Calculations on F on O's site next to a vacancy of In in bixbyite In2O3 [Ia-3] (on the In site with 6 O neighbours at a mean 2.19 Å, net spin 1 μB at charge -1 and 0 μB at charge -2) with DFT (r2SCAN) (remark: one charge is never the lowest (negative U)) yield a mass-weighted displacement ΔQ between the charge states (-1/-2) of 2.58 amu^½ Å and a largest displacement of an atom between the charge states (-1/-2) of 0.14 Å.
With r2SCAN+rVV10, we obtain for ZnEt2 adsorbed on β-Si3N4(0001) with 6.0 Cl and 6.0 NH per nm² (non-dissociative adsorption, θ = 0.67 nm⁻²) (remark: not checked against measurements; at best metastable, as a reacted form is lower in r2SCAN+rVV10) an adsorption energy (negative if bound) of -0.42 eV.
Calculations on a silicon dangling bond back-bonded to three N atoms with an O atom added, near the interface of Si3N4 on the polar faces of Al0.25Ga0.75N (interface 2 between Al0.25Ga0.75N (N face, (000-1)) and amorphous Si3N4, 1.0 Å into the Si3N4) with hybrid DFT (HSE06) (remark: one site in one model; shallow levels aren't counted; a lower structure may be missing; the passivant also bonds to other atoms; its rebonding leaves an atom further out short of a bond) yield a stable charge with the Fermi level at the VBM of Al0.25Ga0.75N of 1 e and a stable charge with the Fermi level at the CBM of Al0.25Ga0.75N of -1 e.
With r2SCAN+rVV10//rev-vdW-DF2, we obtain for N2H4* → NH2NH* + H* on Ru(0001) precovered with 11.8 F/nm² (slab cell with a surface area of 1.02 nm²) (remark: the same calculation in rev-vdW-DF2 missed its lab check on clean surfaces' barriers; the barrier may be too high, as the path starts above the reactants' lowest state) an activation barrier from the adsorbed reactant of 2.49 eV, a reverse activation barrier from the separately adsorbed products of 1.41 eV and an energy of the transition state less that on the clean surface, both relative to the gas of 0.21 eV.
With DFT (r2SCAN), we obtain for an O atom (bonded to 1 In and 2 Ga at 1.87 to 2.06 Å) in amorphous In-Ga-O with In:Ga = 1:1 (melt-quench model no. 6, without defects) (remark: such values missed their lab check; a learned potential made the glass) a quadrupole coupling C_Q of ¹⁷O of 3.83 MHz and a field-gradient asymmetry η of 0.39.
Calculations on a nearest-neighbor P(Te)–P(Te) pair in zinc-blende CdTe [F-43m] (charge +2, C1 symmetry, further mode above the host's phonon bands: the 3rd highest of 3, largest on a Te with 4 Cd as neighbours) with DFT (r2SCAN) yield a harmonic wavenumber of 166 cm-1.
With binary-encounter-Bethe (BEB) theory on G0W0 levels//ωB97X-D3(BJ), we obtain for gaseous RuBr2 (name: ruthenium dibromide) (remark: not checked against measurements) a total electron-impact ionization cross section at 10 eV of 0.00282 Å², a total electron-impact ionization cross section at 12 eV of 0.937 Å², a total electron-impact ionization cross section at 15 eV of 3.47 Å², a total electron-impact ionization cross section at 20 eV of 7.05 Å², a total electron-impact ionization cross section at 30 eV of 11.2 Å² and a total electron-impact ionization cross section at 50 eV of 13.9 Å².
With r2SCAN+rVV10, we obtain for Pca2₁ HfO2 with 12.5% Sc on cation sites, compensated by vacancies on 3.12% of O sites (Hf28Sc4O62 SQS supercell, one configuration, matched to the polar phase's (001) plane at 0% biaxial strain, own lowest-energy orientation) (remark: not checked against measurements) a shortest edge of the pseudocubic cell of 5.030 Å, a middle edge of the pseudocubic cell of 5.055 Å and a longest edge of the pseudocubic cell of 5.204 Å.